| crystal | system | theory | remark | Fermi-referenced W 4f7/2 XPS binding energy calibrated to a single measured peak [eV] | W 4f7/2 relative binding energy (substrate line set to zero) [eV] | W 4f7/2 XPS shift due to initial-state effects, measured from the substrate's own peak [eV] | final-state term of ΔE_B(W 4f7/2) relative to the substrate peak [eV] |
|---|---|---|---|---|---|---|---|
| bare W(110) | surface W atom (bonded to 10 W, and to Si and Cl of the adsorbate; 0.1 Å above the adsorbate-free surface's top heavy atom) beside reacted Si(nPr)Cl3 (split into C3H7Si (on W) and 3 × Cl (on W)), coverage 0.88 per nm² | r2SCAN ΔSCF on r2SCAN+rVV10 geometries | its lab check passed, but had no case like this; other products may be lower | 31.24 | -0.15 | -0.06 | -0.09 |